Relaxed structures from a DFT study of the reaction O-InEt2* + NH3 → O-InEt(NH2)* + C2H6 (co-reactant's ligand exchange; following O-H* + InEt3 → O-InEt2* + C2H6; the grafted In is bonded to one O and one OH of the surface) on α-cristobalite SiO2(101) with 4.9 single silanols per nm²

They can include metastable forms, forms that only their symmetry keeps from distorting, and reference structures, such as a clean host or a free molecule. Many lattices were held, and may come from another functional. Learned potentials proposed many of the starting structures, and made any amorphous part.

A slab (2 C, 22 H, 1 In, 1 N, 64 O and 32 Si atoms), relaxed in r2SCAN+rVV10 with the first 40 atoms held:
122
Lattice="12.8567 0 0 -2.0524 12.6918 0 0 0 25" pbc="T T F"
H 7.08 2.814 6
H 3.353 5.987 6
H -0.375 9.16 6
H 8.755 12.333 6
H 1.73 0.184 6.474
H 10.859 3.357 6.474
H 7.132 6.53 6.474
H 3.405 9.703 6.474
O 5.86 1.102 7.332
O 2.133 4.275 7.332
O 11.262 7.448 7.332
O 7.535 10.621 7.332
Si 6.589 2.542 7.355
Si 2.862 5.715 7.355
Si -0.866 8.888 7.355
Si 8.264 12.061 7.355
Si 2.254 0.294 7.843
O 9.266 0.518 7.774
Si 11.383 3.467 7.843
O 5.539 3.691 7.774
Si 7.656 6.64 7.843
O 1.812 6.864 7.774
Si 3.929 9.813 7.843
O 10.942 10.037 7.774
O 0 2.816 7.898
O 9.129 5.989 7.898
O 5.402 9.162 7.898
O 1.675 12.335 7.898
Si 5.232 0.017 8.345
O 2.383 1.84 8.29
Si 1.505 3.19 8.345
O 11.512 5.013 8.29
Si 10.634 6.363 8.345
O 7.785 8.186 8.29
Si 6.907 9.536 8.345
O 4.058 11.358 8.29
O 7.806 2.577 8.414
O 4.078 5.75 8.414
O 0.351 8.923 8.414
O 9.48 12.096 8.414
Si 9.109 1.72 8.853
O 10.408 2.678 8.867
Si 5.378 4.894 8.857
O 6.682 5.849 8.865
Si 1.651 8.066 8.854
O 2.956 9.019 8.865
Si 10.778 11.236 8.853
O -0.776 12.191 8.866
O 5.227 0.642 9.841
O 1.516 3.845 9.813
O 10.651 7.008 9.823
O 6.963 10.178 9.819
O 10.546 10.651 10.339
O 8.938 1.149 10.36
O 5.192 4.347 10.368
O 1.458 7.489 10.351
O 0.07 2.174 11.237
O 9.181 5.348 11.231
O 5.451 8.52 11.197
Si 6.258 9.923 11.234
Si 4.536 0.422 11.289
Si 0.843 3.601 11.254
Si 9.969 6.766 11.258
O 1.691 11.708 11.272
O 5.238 11.145 11.521
O 3.579 1.668 11.646
O -0.191 4.805 11.573
O 8.942 7.971 11.587
Si 9.407 1.372 11.897
Si 5.641 4.562 11.911
Si 1.907 7.728 11.891
Si 11.048 10.852 11.869
O -0.353 10.207 12.069
O 10.874 0.784 12.193
O 7.115 3.957 12.177
O 3.385 7.121 12.155
O -1.683 12.42 12.231
O 9.478 2.935 12.283
O 5.763 6.132 12.296
O 2.029 9.286 12.264
O 5.733 0.409 12.408
Si 12.443 1.128 12.388
O 2.002 3.655 12.37
Si 8.666 4.326 12.386
O 11.119 6.785 12.396
Si 4.928 7.509 12.362
O 7.382 9.948 12.397
Si 1.167 10.663 12.425
Si -0.408 5.92 12.73
Si 8.717 9.089 12.739
Si 5.026 12.26 12.661
O 8.336 0.561 12.821
Si 3.307 2.79 12.803
O 0.858 6.921 12.829
O 9.979 10.09 12.829
O 4.593 3.787 12.861
O -0.122 1.796 13.844
O 8.922 5.024 13.841
O 5.177 8.275 13.797
O 1.341 11.307 13.859
H 0.808 1.782 14.133
H 9.841 4.993 14.149
O -0.759 5.184 14.144
H 6.082 8.189 14.137
H 5.043 10.496 14.065
O 4.757 11.428 14.081
O 2.923 2.148 14.22
O 8.356 8.355 14.152
H -0.348 4.326 14.309
H 8.717 7.47 14.29
H 3.638 1.638 14.765
H 5.667 1.301 15.135
In 2.75 11.519 15.319
N 4.824 0.911 15.553
H 3.03 8.927 15.819
H 4.858 1.197 16.528
C 3.133 9.768 16.511
H 5.319 9.828 16.47
H 2.324 9.681 17.242
C 4.499 9.763 17.191
H 4.65 8.841 17.762
H 4.616 10.599 17.886

A slab (2 C, 22 H, 1 In, 1 N, 64 O and 32 Si atoms), relaxed in r2SCAN+rVV10 with the first 40 atoms held:
122
Lattice="12.8567 0 0 -2.0524 12.6918 0 0 0 25" pbc="T T F"
H 7.08 2.814 6
H 3.353 5.987 6
H -0.375 9.16 6
H 8.755 12.333 6
H 1.73 0.184 6.474
H 10.859 3.357 6.474
H 7.132 6.53 6.474
H 3.405 9.703 6.474
O 5.86 1.102 7.332
O 2.133 4.275 7.332
O 11.262 7.448 7.332
O 7.535 10.621 7.332
Si 6.589 2.542 7.355
Si 2.862 5.715 7.355
Si -0.866 8.888 7.355
Si 8.264 12.061 7.355
Si 2.254 0.294 7.843
O 9.266 0.518 7.774
Si 11.383 3.467 7.843
O 5.539 3.691 7.774
Si 7.656 6.64 7.843
O 1.812 6.864 7.774
Si 3.929 9.813 7.843
O 10.942 10.037 7.774
O 0 2.816 7.898
O 9.129 5.989 7.898
O 5.402 9.162 7.898
O 1.675 12.335 7.898
Si 5.232 0.017 8.345
O 2.383 1.84 8.29
Si 1.505 3.19 8.345
O 11.512 5.013 8.29
Si 10.634 6.363 8.345
O 7.785 8.186 8.29
Si 6.907 9.536 8.345
O 4.058 11.358 8.29
O 7.806 2.577 8.414
O 4.078 5.75 8.414
O 0.351 8.923 8.414
O 9.48 12.096 8.414
Si 10.78 11.239 8.85
Si 9.105 1.718 8.854
O 10.408 2.673 8.867
Si 5.376 4.895 8.864
O 6.685 5.841 8.865
Si 1.646 8.068 8.852
O 2.957 9.013 8.868
O -0.774 12.195 8.865
O 5.294 0.63 9.836
O 1.538 3.83 9.824
O 10.631 6.989 9.834
O 6.984 10.156 9.827
O 10.573 10.673 10.345
O 8.906 1.141 10.354
O 5.164 4.378 10.385
O 1.387 7.524 10.351
O 0.04 2.172 11.207
O 5.544 8.421 11.189
Si 6.303 9.848 11.248
O 1.741 11.64 11.202
Si 4.595 0.349 11.258
Si 0.857 3.572 11.257
O 9.212 5.321 11.291
Si 9.984 6.749 11.291
O 5.249 11.053 11.524
O 3.6 1.579 11.567
O -0.139 4.792 11.601
O 8.971 7.955 11.649
Si 9.37 1.331 11.894
Si 5.612 4.555 11.938
Si 1.898 7.713 11.873
Si 11.064 10.888 11.873
O 3.369 7.078 12.011
O 10.852 0.747 12.141
O 7.091 3.948 12.147
O -0.334 10.249 12.096
O -1.659 12.459 12.246
O 9.433 2.887 12.31
O 2.019 9.261 12.329
O 5.745 0.314 12.415
Si 12.4 1.134 12.357
O 2.011 3.538 12.391
Si 8.639 4.293 12.415
O 5.689 6.097 12.422
O 11.166 6.769 12.396
Si 4.887 7.508 12.375
O 7.413 9.897 12.421
Si 1.199 10.668 12.402
Si 3.336 2.673 12.731
Si 5.038 12.157 12.675
O 8.336 0.477 12.818
Si -0.378 5.902 12.757
Si 8.778 9.093 12.798
O 10.003 10.143 12.831
O 4.581 3.697 12.855
O 0.887 6.911 12.86
O 4.999 8.378 13.73
O -0.225 1.838 13.814
O 1.429 11.42 13.801
O 8.815 4.954 13.889
H 5.126 10.353 13.983
H 3.167 0.903 14.069
H 0.683 1.792 14.148
O 3.009 1.861 14.111
O 4.788 11.275 14.07
H -0.44 4.234 14.248
H 9.72 5.089 14.202
O -0.697 5.162 14.172
O 8.69 8.446 14.276
H 8.156 7.654 14.384
H 4.16 8.478 14.368
H 2.142 8.464 14.87
N 2.983 8.888 15.255
In 2.801 10.992 15.285
H 3.092 8.497 16.187
H 4.049 1.423 16.29
H 6.147 0.106 16.749
C 3.113 12.35 16.925
C 4.094 0.725 17.127
H 3.096 0.294 17.244
H 3.211 11.714 17.81
H 4.301 1.309 18.03

A slab (2 C, 22 H, 1 In, 1 N, 64 O and 32 Si atoms), relaxed in r2SCAN+rVV10 with the first 40 atoms held:
122
Lattice="12.8567 0 0 -2.0524 12.6918 0 0 0 25" pbc="T T F"
H 7.08 2.814 6
H 3.353 5.987 6
H -0.375 9.16 6
H 8.755 12.333 6
H 1.73 0.184 6.474
H 10.859 3.357 6.474
H 7.132 6.53 6.474
H 3.405 9.703 6.474
O 5.86 1.102 7.332
O 2.133 4.275 7.332
O 11.262 7.448 7.332
O 7.535 10.621 7.332
Si 6.589 2.542 7.355
Si 2.862 5.715 7.355
Si -0.866 8.888 7.355
Si 8.264 12.061 7.355
Si 2.254 0.294 7.843
O 9.266 0.518 7.774
Si 11.383 3.467 7.843
O 5.539 3.691 7.774
Si 7.656 6.64 7.843
O 1.812 6.864 7.774
Si 3.929 9.813 7.843
O 10.942 10.037 7.774
O 0 2.816 7.898
O 9.129 5.989 7.898
O 5.402 9.162 7.898
O 1.675 12.335 7.898
Si 5.232 0.017 8.345
O 2.383 1.84 8.29
Si 1.505 3.19 8.345
O 11.512 5.013 8.29
Si 10.634 6.363 8.345
O 7.785 8.186 8.29
Si 6.907 9.536 8.345
O 4.058 11.358 8.29
O 7.806 2.577 8.414
O 4.078 5.75 8.414
O 0.351 8.923 8.414
O 9.48 12.096 8.414
Si 10.779 11.24 8.849
Si 9.105 1.719 8.853
O 10.408 2.673 8.867
Si 5.376 4.895 8.865
O 6.685 5.842 8.866
Si 1.647 8.068 8.853
O 2.959 9.013 8.869
O -0.773 12.194 8.865
O 5.295 0.636 9.833
O 1.542 3.829 9.825
O 10.63 6.988 9.835
O 6.984 10.148 9.83
O 10.562 10.674 10.343
O 8.91 1.138 10.351
O 5.164 4.379 10.387
O 1.392 7.526 10.353
O 0.044 2.168 11.204
O 5.537 8.425 11.212
O 1.754 11.629 11.182
Si 4.597 0.343 11.253
Si 0.862 3.567 11.259
O 9.195 5.332 11.294
Si 9.98 6.752 11.292
Si 6.304 9.849 11.253
O 5.259 11.061 11.523
O 3.596 1.566 11.573
O -0.132 4.788 11.604
O 8.975 7.965 11.65
Si 9.379 1.34 11.888
Si 5.61 4.55 11.942
Si 1.893 7.715 11.879
Si 11.067 10.886 11.867
O 3.364 7.076 12.027
O 10.856 0.748 12.14
O -0.331 10.243 12.067
O 7.088 3.941 12.154
O -1.655 12.456 12.243
O 9.443 2.897 12.295
O 2.021 9.262 12.336
O 5.749 0.312 12.409
Si 12.406 1.131 12.354
O 2.013 3.525 12.396
Si 8.636 4.295 12.416
O 5.684 6.092 12.43
O 11.16 6.759 12.397
Si 4.881 7.502 12.389
O 7.415 9.901 12.425
Si 1.198 10.669 12.388
Si 3.338 2.659 12.74
Si 5.051 12.169 12.67
O 8.341 0.496 12.816
Si -0.38 5.898 12.759
Si 8.782 9.1 12.801
O 10.012 10.143 12.835
O 4.581 3.687 12.857
O 0.879 6.914 12.86
O -0.221 1.836 13.811
O 5.002 8.363 13.754
O 1.409 11.437 13.777
O 8.809 4.941 13.896
H 5.135 10.371 13.992
H 3.164 0.887 14.069
H 0.687 1.794 14.145
O 3.026 1.849 14.124
O 4.817 11.298 14.071
H -0.453 4.226 14.243
H 9.71 5.11 14.201
O -0.694 5.159 14.175
O 8.693 8.457 14.282
H 8.075 7.732 14.414
H 4.188 8.516 14.385
H 5.765 1.53 14.878
H 2.158 8.617 14.983
N 3.018 9.039 15.327
In 2.819 11.132 15.271
H 7.071 0.8 15.816
C 6.06 1.209 15.881
H 3.147 8.68 16.269
C 5.073 0.209 16.479
H 4.069 0.638 16.546
H 6.112 2.112 16.499
H 3.315 12.601 17.487

A slab (2 C, 22 H, 1 In, 1 N, 64 O and 32 Si atoms), relaxed in r2SCAN+rVV10 with the first 40 atoms held:
122
Lattice="12.8567 0 0 -2.0524 12.6918 0 0 0 25" pbc="T T F"
H 7.08 2.814 6
H 3.353 5.987 6
H -0.375 9.16 6
H 8.755 12.333 6
H 1.73 0.184 6.474
H 10.859 3.357 6.474
H 7.132 6.53 6.474
H 3.405 9.703 6.474
O 5.86 1.102 7.332
O 2.133 4.275 7.332
O 11.262 7.448 7.332
O 7.535 10.621 7.332
Si 6.589 2.542 7.355
Si 2.862 5.715 7.355
Si -0.866 8.888 7.355
Si 8.264 12.061 7.355
Si 2.254 0.294 7.843
O 9.266 0.518 7.774
Si 11.383 3.467 7.843
O 5.539 3.691 7.774
Si 7.656 6.64 7.843
O 1.812 6.864 7.774
Si 3.929 9.813 7.843
O 10.942 10.037 7.774
O 0 2.816 7.898
O 9.129 5.989 7.898
O 5.402 9.162 7.898
O 1.675 12.335 7.898
Si 5.232 0.017 8.345
O 2.383 1.84 8.29
Si 1.505 3.19 8.345
O 11.512 5.013 8.29
Si 10.634 6.363 8.345
O 7.785 8.186 8.29
Si 6.907 9.536 8.345
O 4.058 11.358 8.29
O 7.806 2.577 8.414
O 4.078 5.75 8.414
O 0.351 8.923 8.414
O 9.48 12.096 8.414
Si 9.109 1.72 8.854
O 10.408 2.678 8.867
Si 5.378 4.894 8.856
O 6.682 5.849 8.866
Si 1.651 8.066 8.854
O 2.956 9.019 8.865
Si 10.777 11.236 8.853
O -0.776 12.191 8.866
O 5.228 0.644 9.84
O 1.515 3.845 9.814
O 10.655 7.005 9.824
O 6.958 10.181 9.818
O 1.463 7.484 10.349
O 10.545 10.652 10.339
O 8.938 1.15 10.362
O 5.188 4.346 10.366
O 0.071 2.172 11.238
O 9.184 5.342 11.23
O 5.453 8.516 11.193
Si 6.257 9.921 11.235
Si 4.535 0.424 11.287
Si 0.842 3.6 11.253
Si 9.971 6.76 11.258
O 1.687 11.712 11.265
O 5.234 11.137 11.534
O 3.579 1.671 11.644
O -0.192 4.804 11.573
O 8.943 7.965 11.583
Si 9.403 1.369 11.901
Si 5.638 4.56 11.909
Si 1.908 7.729 11.888
Si 11.047 10.85 11.869
O -0.354 10.206 12.067
O 10.872 0.784 12.198
O 7.112 3.955 12.172
O 3.386 7.126 12.164
O 2.03 9.29 12.25
O -1.686 12.418 12.234
O 9.473 2.931 12.292
O 5.764 6.131 12.294
O 5.731 0.408 12.408
Si 12.441 1.127 12.39
O 2.002 3.656 12.369
Si 8.662 4.323 12.385
O 11.117 6.779 12.4
Si 4.931 7.509 12.361
O 7.385 9.944 12.394
Si 1.168 10.665 12.419
Si -0.406 5.919 12.731
Si 8.718 9.082 12.736
Si 5.019 12.256 12.67
O 8.333 0.554 12.824
Si 3.306 2.791 12.801
O 0.857 6.925 12.825
O 9.98 10.084 12.829
O 4.592 3.788 12.862
O -0.118 1.797 13.844
O 8.911 5.029 13.838
O 5.191 8.275 13.794
O 1.346 11.309 13.851
H 0.814 1.784 14.128
O -0.745 5.185 14.148
H 6.1 8.197 14.124
O 8.357 8.344 14.147
H 5.037 10.502 14.085
O 4.742 11.431 14.095
O 2.919 2.148 14.217
H 9.828 4.995 14.154
H -0.34 4.323 14.305
H 8.699 7.449 14.269
H 3.636 1.641 14.763
H 2.693 8.302 14.912
H 5.668 1.306 15.145
In 2.728 11.529 15.339
N 4.82 0.92 15.557
H 1.167 8.751 15.663
C 2.223 8.555 15.865
H 4.843 1.21 16.531
H 2.28 7.664 16.501
C 2.913 9.744 16.528
H 3.982 9.558 16.671
H 2.495 9.955 17.517
